When Hg on the Cd site (next to 1 S and 3 Se) in Cd<sub>2</sub>Mg<sub>2</sub>S<sub>3</sub>Se (No. 156) (substitution level 1/8) is calculated with DFT-HSE06, the computed widest band gap in the vicinity of the Fermi level is 2.142 eV and the computed gap between the highest occupied and lowest unoccupied levels is 2.142 eV.
When W on the Mg site in chalcopyrite MgGeP<sub>2</sub> (W doping level: 25%) is calculated with DFT-HSE06, the computed widest band gap in the vicinity of the Fermi level is 0.281 eV and the computed gap between the highest occupied and lowest unoccupied levels is 0.000 eV. As measured, undoped MgGeP2 (sphalerite, F-43m) has a band gap of 2.0 eV.
When a neutral Se monovacancy (next to 3 Hg) in HgSnSe<sub>2</sub> (No. 160) (28-atom supercell, elemental reference states) is calculated with HSE06+D3(BJ) (remark: doubtful: it includes the strain energy of another functional's geometry), the formation enthalpy is 1.4 eV.
We ran DFT-r2SCAN on a neutral Cu vacancy (site 2 of 3) in Cu6NbWTe8 (P-4m2) (32-atom cell) and found that its electronic density of states near the Fermi level (within about 0.4 eV) is 0.428 states/eV per atom.
We ran PBEsol+DMFT on a neutral Ta monovacancy in Cr<sub>4</sub>WTa (No. 216) (supercell of 24 atoms) and found that its largest paramagnetic-state d-shell local moment at long times is 0.274 μB and its largest unscreened (instantaneous) d-shell local moment is 1.992 μB.
We ran DFT-HSE06 on a neutral K monovacancy in CuBaK<sub>2</sub>N<sub>6</sub>O<sub>12</sub> (No. 69) (supercell of 44 atoms) and found that its computed gap between the highest occupied and lowest unoccupied levels is 0.000 eV, its cell spin magnetic moment is 3 μB and its highest spin moment of any atom is 0.722 μB.
When SnLiBr<sub>3</sub>(010) surface (No. 11) (6.5-Å-thick slab) is calculated with MS2, the E<sub>vac</sub> − E<sub>CBM</sub> is 3.7 eV.
When MnCaOS(100) surface (No. 36) (9.4-Å-thick slab) is calculated with DFT-r2SCAN (remark: not the ground state), the E<sub>vac</sub> − E<sub>CBM</sub> is 2.4 eV.
We ran mTASK on Pd<sub>7</sub>Pt<sub>2</sub>(10-10) surface (No. 189) (19.7-Å-thick slab) and found that its electronic density of states near the Fermi level (within about 0.2 eV) is 1.832 states/eV per atom.
We ran r2SCAN+D3(BJ) on Co substituting for In (next to 1 Ga and 3 S) in InGaSSe (R3m) (12.5% Co) and found that its lattice parameter a is 3.796 angstrom, its lattice constant c is 47.79 angstrom, its ⟨d<sub>NN</sub>⟩ (dopant site, 4-fold coordination) is 2.309 angstrom and its change in cell volume per atom is -1.898 %.
We ran MACE-MPA-0 (machine-learned potential) on TiSi<sub>2</sub>O<sub>6</sub> (No. 9) and found that its mixing energy relative to SiO<sub>2</sub> and TiO<sub>2</sub> in the C2/c structure is 16.60 meV/atom.
We ran vdW-DF3-opt2 on Zn<sub>3</sub>NiPt(001) surface (No. 15) (8.6-Å-thick slab) and found that its electronic density of states near the Fermi level (within about 0.2 eV) is 0.394 states/eV per atom.